compound; space group; system; theory; remark; V/N [Å³ per atom]
spinel Ti2MgO4; -; +2% biaxial strain in the (110) plane; DFT-LDA; -; 10.6
ordered Ta0.5Nb0.5W; Imm2; -; GGA-PBEsol; -; 16.5
BiLi2Rb; Pmmn; -; WC; -; 30.8
ScInSe2; R-3m; -; r²SCAN; -; 25.6
PbSn6Si3; R3m; -; PET-OMAD-S (machine-learned potential); -; 30.4
Zn2CdMgTe4; Amm2; -; r2SCAN+D3(BJ); -; 30.9
BaCsSbBr6; P312; -; DFT-LDA; doubtful: it relaxed to a cell whose proportions differ from the given one's by over 8%; 40.3
Fe2Pd3Au; P4/mmm; -; GGA-PBEsol; -; 14.1
Sb5AlN3P3; P3m1; -; r²SCAN; -; 25.0
Al2ZnSc3; P4/mmm; -3% biaxial strain in the (110) plane; r²SCAN; -; 18.1
KBaSeCl; P4/mmm; -; DFT-LDA; -; 31.8
Hf2BaKO6; Fm-3m; -; PET-OMat-S (machine-learned potential); -; 14.7